Compound; Case; Functional; Remark; Relative energy ΔE referenced to AbbA BaC stacking [meV per unit cell]; van der Waals gap (distance between facing atomic planes) [Å]; Electrostatic potential difference (vacuum above minus vacuum below) [mV]
a bilayer of PtSSe (S-Pt-Se from the bottom) on GaS in AbbA AcB stacking; sites lettered from the bottom, anions in capitals, strained to a common lattice; r2SCAN+rVV10; not checked against measurements; 75.07; 3.754; 666.5